Simulation summary

| Compound | Symmetry | Case | experiment | Theory | Result |
|---|---|---|---|---|---|
| rhombohedral BP | R-3m | - | BP (zinc blende, F-43m): band gap = 2.0 eV | GW (G0W0 from PBEsol) | computed E<sub>gap</sub> 1.40 eV |
| CsFeF6 | R-3m | - | - | HISS | electron band mass 3.15 m0 |
| hexagonal Fe<sub>3</sub>Pb | P6<sub>3</sub>/mmc | - | - | GGA-PBEsol | D(E) averaged from about 0.2 eV below to about 0.2 eV above E<sub>F</sub> 0.586 states/eV per atom; spin polarisation in the vicinity of the Fermi level 17.67 %; largest atomic spin magnetic moment 2.400 μ_B |
| tetragonal YC2 | I4/mmm | +2% uniaxial strain along [110] | - | MS2 | D(E) averaged from about 0.2 eV below to about 0.2 eV above E<sub>F</sub> 0.255 states/eV per atom; average band velocity magnitude at E<sub>F</sub> 9.270 10⁵ m/s |
| rhombohedral Ga<sub>4</sub>PBiSb<sub>2</sub> | R3m | - | - | HSE | computed E<sub>gap</sub> 0.00 eV |
| Mg3Zn3SnO8 | C2/m | - | - | optB88-vdW | computed minimum vertical band gap 1.922 eV |
| orthorhombic ordered SrAuAs<sub>0.75</sub>P<sub>0.25</sub> | Imm2 | (001) biaxial strain, ε<sub>∥</sub> = -1.5%, ε<sub>⊥</sub> = 0 | - | r²SCAN | computed E<sub>gap</sub> 0.43 eV |
| CaYCdAg | F-43m | - | - | r²SCAN | bulk resistivity at room temperature 19.9 μΩ cm |